{"compound": "magnesium manganese oxide MgMn4O8", "space_group": "C2/m", "method": "HSE06", "max abs(m) in Mn atomic spheres [μ_B]": 3.34}
{"compound": "intermetallic UMnAl2", "space_group": "Cmcm", "method": "r2SCAN", "absorption cross section per unit volume of a small sphere in water from 400 to 700 nm [μm²/μm³]": 12, "absorption cross section per unit volume of a small sphere in water from 700 to 1350 nm [μm²/μm³]": 4.3}